Calculated properties

| formula | space group | case | method | remark | result |
|---|---|---|---|---|---|
| a-SiO$_2$ with a surface fluorine concentration of 4.1 at./nm² | - | etch step (*O)SiF3 + COF2(g) → *OCOF + SiF4(g) (COF2 breaking the last Si-O back bond; once the site has reacted with 1 HF), Si site with initial Si-F bond lengths of 1.56, 1.57 and 1.57 Å and Si-O of 1.61 Å, cleavage of the 1.61 Å bond, 1.45 nm² surface cell | HSE06-D3(BJ)//r2SCAN+rVV10 with a CCSD(T) cluster correction | not checked against measurements; one patch of a glass that a learned potential made; one site of one small amorphous model; the surface is metastable, as it has a lower form | adsorption energy ΔE$_{ads}$ of the unreacted species (more negative = more strongly bound) -0.20 eV; overall reaction energy (isolated reactants to isolated products) -0.30 eV; ΔE$_{rxn}$ from isolated reactants to adsorbed products (before desorption) -0.70 eV; E$_{des}$ of the gaseous product 0.41 eV |
| CuAu-ordered GaAlAs2 | P-4m2 | Zr on Al's site, an ordered alloy | HSE06 | this method missed its lab check | q$_{max}$ (stable charge states) 1 e; q$_{min}$ (lowest stable charge state) 0.00 e |